First-principles data

YCu2Si2 (I4/mmm), (100) surface, 3.9 Å film by r²SCAN -> mean distance to the nearest neighbour 2.451 Å, distance between the film's outermost nuclei 2.210 Å, shortest distance between two atoms 2.338 Å
O11Sr4Ti4 (Pmm2), substitutional phosphorus on the oxygen site (P_O) (site 1 of 5), 1 in 22 by r²SCAN -> density of states within about 0.4 eV of the Fermi level 0.259 states/eV per atom, spin polarisation near the Fermi level 55.94 %, net spin moment of the cell 2.989 μB, largest spin moment on one atom 0.533 μB
NSnZr3 (Cmcm) by r²SCAN -> lattice constant a 3.479 Å, lattice constant b 11.75 Å, lattice constant c 8.983 Å, density 7.352 g/cm³, mean distance to the nearest neighbour 2.426 Å, shortest distance between two atoms 2.286 Å
CaMnIn4S8 (R3m), Ti substituting for In (4-fold site), 1 in 8 by GGA-PBEsol (remark: not the ground state) -> density of states within about 0.4 eV of the Fermi level 0.227 states/eV per atom, spin polarisation near the Fermi level 36.58 %, net spin moment of the cell 10.69 μB, largest spin moment on one atom 4.202 μB
Al2C2La (P-3m1) by r²SCAN -> density of states within about 0.2 eV of the Fermi level 0.240 states/eV per atom
Cu2Te3Zr (C2/m) by GGA-PBEsol -> formation energy -0.50 eV per atom
Al2Ga3NP4, (010)-oriented slab, about 8 Å thick (on the ordered crystal's own axes) by r²SCAN -> ionization potential 5.81 eV
(110) AgC2Na surface (P4/mmm), 7.9 Å film by PBEsol+D3 -> electron affinity 3.61 eV
Al3Cu (P-3m1) by r2SCAN-L -> density of states within about 0.4 eV of the Fermi level 0.356 states/eV per atom
Cu3Si (Pmmn) by r²SCAN -> lattice constant a 4.080 Å, lattice constant b 5.132 Å, lattice constant c 4.446 Å
(10-10) Br3FrRb2 surface (P-3m1), 8.6 Å film by HSE -> calculated smallest direct gap 3.966 eV
Ag5BiSc6 (Immm), neutral vacancy on the silver sublattice (V_Ag) (site 1 of 3), 24-atom cell, from the pure elements by PET-OMAD-S (machine-learned potential) -> formation energy 1.32 eV